Computed values

Q: What does r²SCAN+rVV10 give for α-quartz SiO2(10-10) with 7.6 vicinal silanols per nm², after adsorbing 6.1 HCl per nm² (1.31 nm² cell)?
A: The avg. Bader partial charge prior to modification, surface Si binding 1 added Cl is 3.35 e, the mean Bader charge of surface Si bonded to 1 added Cl, after modification is 3.30 e, the average backbond length to O before the modification for surface Si bound to 1 of the added Cl (intact backbonds only) is 1.620 angstrom and the mean Si–O back-bond length after modification, intact back bonds of surface Si bonded to 1 added Cl is 1.615 angstrom.

Q: What does r²SCAN with a full core hole give for an O atom (neighbours Ga at 1.89 Å (which has 5 O), Ga at 1.96 Å (6 O), Ga at 1.98 Å (5 O), Ga at 2.04 Å (5 O)) in non-crystalline Ga-Zn oxide of metal composition Ga:Zn = 5:1 (quenched structure 8, no defects, broadening of 1 eV, energy axis shifted so the ZnO peak matches experiment) (remark: such values missed their lab check; a learned potential made the glass)?
A: The rising-edge energy at 0.25 Mb in the O K-edge absorption spectrum is 533.32 eV, the center of gravity of the O K-edge absorption from 528 to 548 eV is 539.43 eV, the oxygen K-edge absorption peak energy (1st of 2 peaks) is 535.2 eV and the absorption peak position E_peak at the O K edge (peak 2 of 2) is 539.8 eV.

Q: What does harmonic transition-state theory on RPBE//rev-vdW-DF2 give for the reaction cyclo[CCCCHCHCH]* → CCHCHCHCC* on Si-terminated tetragonal WSi2(112) precovered with 14.5 Si per nm² (1.24 nm² surface supercell) (remark: the surface itself rearranges; the layer rearranges into a lower form than its reference; the search may have missed a lower arrangement of the layer)?
A: The log₁₀ of the forward rate constant k_f (s⁻¹) at 200 °C is -10.7, the log₁₀ of the forward rate constant k_f (s⁻¹) at 300 °C is -6.5 and the log₁₀ of the forward rate constant k_f (s⁻¹) at 400 °C is -3.6.

Q: What does DD-PBE0 on r²SCAN geometries give for an extra Zr atom in amorphous InGaZnO4 (Fermi level at mid-gap) (remark: not checked against measurements; a learned potential made the glass; the cell was lower at charge +3, which isn't counted)?
A: The energetically favoured charge state is 4 e.

Task: estimate the r2SCAN result for HfB₂ [P6/mmm, hexagonal] (AlB₂-type phase, under pure shear stress on (0001) along [11̄00]).
Answer: E_strain at shear strain γ = 1.4% 1.6 meV atom⁻¹, E_strain at shear strain γ = 3.5% 10.3 meV atom⁻¹, E_strain at shear strain γ = 7% 40.5 meV atom⁻¹, E_strain at shear strain γ = 10.5% 88.9 meV atom⁻¹, E_strain at shear strain γ = 14% 153.2 meV atom⁻¹ and E_strain at shear strain γ = 17.5% 230.2 meV atom⁻¹

Task: estimate the r²SCAN on HSE06 geometries result for the F-Ca pair (F_{O}–Ca_{Zr}) in monoclinic ZrO₂ [P2₁/c, monoclinic] (charge 0, spin 1/2, on the O site with 3 Zr at a mean 2.09 Å, about C1 symmetry, nucleus: O with 2 Zr at 2.06 to 2.14 Å, 1 O at 2.13 Å and 1 Ca at 2.36 Å, with the most spin) (remark: this charge is never the stable one; in a test radical the isotropic part was over 25% off the all-electron value).
Answer: isotropic hyperfine parameter a for ¹⁷O -79.6 MHz and ¹⁷O anisotropic hfi parameter (A∥ − a)/2 -91.2 MHz

Task: estimate the HSE06 ΔSCF on r²SCAN geometries result for an In atom (with a share of the trapped electrons; neighbours O at 2.11, 2.18 and 2.21 Å; nearest metal In at 2.88 Å; 1.95 Å from the defect) at an O vacancy holding one H (charge -1; as H on metal; the missing O was bonded to 3 In; nearest metals In at 1.9 Å, In at 2.0 Å, In at 2.4 Å, In at 3.0 Å and Ga at 3.5 Å) in amorphous In-Ga-Zn oxide (In:Ga:Zn = 3:2:1) (remark: not checked against measurements; a learned potential made the glass; metals trap two of the electrons, and in HSE06 such forms are almost never as stable as charge +1; without the cell's charged background, about 0.2 eV higher per unit of positive charge).
Answer: In 3d XPS binding energy shift vs. the mean over In atoms in the defect-free film -0.18 eV

Q: What does PBEsol give for the band of the bend of OH bonded to two Hf (the 3rd highest in wavenumber of 6 such; 3 modes per cell) on amorphous HfO₂ slab bearing 6.7 OH per square nanometer of surface (1.2 nm² supercell) (remark: not checked against measurements; one small patch, and a learned potential made the glass)?
A: The IR intensity per cell from the dynamic dipole normal to the surface is 42 km/mol.

Q: What does r²SCAN molecular dynamics give for the recoil ejection of AlCl from the surface of aluminum (100) (clean starting surface, added chlorine coverage 6.3 nm⁻²) (kick along the outward normal to the group fragment of 1 Al and 1 Cl as a whole with ligands that it shared with its neighbours, which has 7 Al-Al and 1 Cl-Al bonds to the surface and whose Al lies 5.03 Å below the highest atom, 1.27 nm² cell at 0 K, one trajectory after a recoil of 4.885 eV)?
A: The rise of the fragment of 1 Al and 1 Cl (at 141.13 fs) is 3.52 Å, the rise of the fragment of 1 Al and 1 Cl (at 176.19 fs) is 4.02 Å, the rise of the fragment of 1 Al and 1 Cl (at 213.66 fs) is 4.50 Å, the rise of the fragment of 1 Al and 1 Cl (at 261.85 fs) is 5.03 Å and the rise of the fragment of 1 Al and 1 Cl (at 312.49 fs) is 5.52 Å.

Q: What does r²SCAN on HSE06 geometries give for the F-F pair (F_{O}–F_{O}) in C-type Y₂O₃ (charge -1, spin 1/2, about C1 symmetry, nucleus: Y with 6 O at 2.24 to 2.37 Å, 3.74 Å from the atom with the most spin) (remark: hardly checked against measurements for such a metal; the orbital term is left out, and may be large; the isotropic part lacks core polarization)?
A: The ⁸⁹Y isotropic hyperfine coupling constant is -14.0 MHz and the anisotropic ⁸⁹Y hyperfine parameter b (A∥ = a + 2b) is -2.79 MHz.

Task: estimate the r2SCAN result for calcium and tin co-doped GaN, hexagonal BN-like polymorph with planarity enforced, 25% and 25% of cation sites respectively (fully relaxed Ga₂₄Ca₁₂Sn₁₂N₄₈ supercell, one special quasi-random structure) (remark: not checked against measurements).
Answer: a-axis length 3.593 angstrom and c 4.736 angstrom

Task: estimate the PBEsol on HSE06 geometries result for the Mg-Al pair (Mg_{Si}–Al_{Si}) in 4H-SiC [P6₃mc, hexagonal] (4H polytype, charge -1, spin 1, on the hexagonal site of Si and the quasi-cubic site of Si, about Cs symmetry, nucleus: Si with 4 C at 1.82 to 1.90 Å, 1.82 Å from the atom with the most spin, mean of 2 alike) (remark: the isotropic part lacks core polarization).
Answer: ²⁹Si isotropic hf coupling (A_xx + A_yy + A_zz)/3 9.66 MHz and ²⁹Si dipolar hyperfine coupling T (A∥ = a_iso + 2T) 0.12 MHz

Task: estimate the LDA on r²SCAN+rVV10 geometries result for a slab model of the orthorhombic Pca21 Hf₀.₅Zr₀.₅O₂ (001) surface (free-standing, 6 cation layers) (c as polar axis, alternating Hf and Zr planes, 1×2 cell, positive face terminated by 2 OH⁻ and negative face by 2 H⁺, 2 La for Hf with 1 O vacancy per cell of 53 Å², dopants in the mid-slab layers) (remark: not checked against measurements; includes a rearrangement of a face).
Answer: E_sol (from h-La₂O₃, releasing m-HfO₂) 0.014 eV per La

Q: What does DD-PBE0 on HSE06 geometries give for vanadium (V, which isn't a vacancy) on Si's site in Si2N2O [Cmc21] (charge 0, spin 1/2, about C1 symmetry)?
A: The net unpaired spin on all nitrogen atoms combined is -0.01 electrons, the net unpaired spin on all oxygen atoms combined is 0.01 electrons, the net unpaired spin on all silicon atoms combined is 0.03 electrons and the net unpaired spin on all vanadium atoms combined is 0.97 electrons.

Task: estimate the HISS result for the O-H pair (Oᵢ–Hᵢ) in bixbyite In₂O₃ [Ia3̄, cubic] (M_tot = 1 μ_B at q = 0, M_tot = 0 μ_B at q = -1) (remark: one charge is never the lowest (negative U); the host also self-traps holes; from an extrapolated curve; such barriers missed their lab check, and real ones can be far lower).
Answer: classical h⁺ capture barrier (CCD curve crossing, q_initial = -1) 0.13 eV

Q: What does binary-encounter-Bethe (BEB) theory on G0W0 levels//ωB97X-D3(BJ) give for gaseous ZrBr3 (name: zirconium tribromide) (remark: not checked against measurements)?
A: The maximum total EI cross section is 17.4 Å² and the electron energy at which the ionization cross section peaks is 60 eV.